Calculated properties

When InGa3TeSe3 (space group Cm) is calculated with HSE06+D3(BJ), the calculated band gap Eg is 1.2 eV. When Ca3AgIn2 (space group P4/mmm) is calculated with HISS, the calculated band gap Eg is 0.0 eV. We ran AM05 on Au2AgAl (space group P4/mmm) (in the unit cell of Au2AgZn) and found that its calculated band gap Eg is 0.0 eV. We ran r2SCANh on Mg4ZnO5 (space group R-3m) (-0.8% biaxial strain in the (0001) plane) and found that its calculated band gap Eg is 5.2 eV.